Calculated properties

orthorhombic Cd₃S₂Te₃Zn₂ (space group Imm2) / PET-MAD-S 1.6+D3(BJ) (machine-learned potential) / mean atomic volume 27.8 A^3/atom
rhombohedral AuInPd (space group R3̄m) / GGA-PBEsol / mean atomic volume 18.7 A^3/atom